DFT results

Formula & Space group & Functional & Result \\
\hline
Ba2YPdO6 & Fm-3m & r²SCAN & ε_2^inter(3 eV) 4.7; ε_2^inter(5 eV) 6.0 \\
Sc5CCl8 & C2/m & r²SCAN & ε_2^inter(3 eV) 1.8; ε_2^inter(5 eV) 2.5 \\
Rh2Zn5 & Pbam & r²SCAN & ε_2^inter(0.5 eV) 34; ε_2^inter(0.75 eV) 18; ε_2^inter(1 eV) 11; ε_2^inter(1.25 eV) 14; ε_2^inter(1.5 eV) 14; ε_2^inter(2 eV) 17 \\
YbMnSb2 & P4/nmm & r²SCAN & ε_2^inter(3 eV) 12; ε_2^inter(5 eV) 8.7 \\
AgNi2S4 & Fd-3m & r²SCAN & ε_2^inter(0.5 eV) 38; ε_2^inter(0.75 eV) 28; ε_2^inter(1 eV) 18; ε_2^inter(1.25 eV) 20; ε_2^inter(1.5 eV) 17; ε_2^inter(2 eV) 13 \\
LiRhP & P4/nmm & r²SCAN & ε_2^inter(3 eV) 9.9; ε_2^inter(5 eV) 6.8 \\
TiCuZn6 & P4/mmm & r²SCAN & ε_2^inter(0.5 eV) 37; ε_2^inter(0.75 eV) 34; ε_2^inter(1 eV) 29; ε_2^inter(1.25 eV) 30; ε_2^inter(1.5 eV) 33; ε_2^inter(2 eV) 26 \\
La2Pt4AsP3 & P-4m2 & r²SCAN & ε_2^inter(0.5 eV) 35; ε_2^inter(0.75 eV) 41; ε_2^inter(1 eV) 33; ε_2^inter(1.25 eV) 21; ε_2^inter(1.5 eV) 13; ε_2^inter(2 eV) 13 \\
BaAu3Ge & P4/nmm & r²SCAN & ε_2^inter(3 eV) 10; ε_2^inter(5 eV) 5.2 \\
Y3Zn2Ga7 & Cmmm & r²SCAN & ε_2^inter(3 eV) 17; ε_2^inter(5 eV) 7.1 \\
Fe2ZnC & R3m & r²SCAN & ε_2^inter(0.5 eV) 22; ε_2^inter(0.75 eV) 17; ε_2^inter(1 eV) 16; ε_2^inter(1.25 eV) 24; ε_2^inter(1.5 eV) 25; ε_2^inter(2 eV) 21 \\
NiInGa & F-43m & r²SCAN & ε_2^inter(0.5 eV) 21; ε_2^inter(0.75 eV) 29; ε_2^inter(1 eV) 12; ε_2^inter(1.25 eV) 5.9; ε_2^inter(1.5 eV) 5.8; ε_2^inter(2 eV) 11 \\
Pd2Pt2Cu & Immm & r²SCAN & ε_2^inter(3 eV) 11; ε_2^inter(5 eV) 4.6 \\
ordered MgIn0.5Ga4.5 & P4/mmm & r²SCAN & ε_2^inter(0.5 eV) 178; ε_2^inter(0.75 eV) 176; ε_2^inter(1 eV) 122; ε_2^inter(1.25 eV) 69; ε_2^inter(1.5 eV) 43; ε_2^inter(2 eV) 20 \\
Pd12SnSb3 & P4/mmm & r²SCAN & ε_2^inter(0.5 eV) 47; ε_2^inter(0.75 eV) 17; ε_2^inter(1 eV) 20; ε_2^inter(1.25 eV) 29; ε_2^inter(1.5 eV) 40; ε_2^inter(2 eV) 34 \\
Mg2RhIr & Fm-3m & r²SCAN & ε_2^inter(0.5 eV) 36; ε_2^inter(0.75 eV) 13; ε_2^inter(1 eV) 5.6; ε_2^inter(1.25 eV) 5.2; ε_2^inter(1.5 eV) 7.3; ε_2^inter(2 eV) 8.4 \\